compound, space group, functional, wavelength of the reflectance dip [nm], dip reflectance [%]
Cu3Ga, I4/mmm, DFT-r2SCAN, 430, 51